{"compound": "O at the Σ17 (530)[001] STGB in bcc W", "system": "solute at its minimum-energy site, area per solute 0.88 nm²", "method": "r2SCAN", "nearest W neighbour distance from the O solute [angstrom]": 2.04, "O solute charge from Bader analysis [e]": -1.27, "Voronoi cell volume of the O solute [Å³]": 12.4}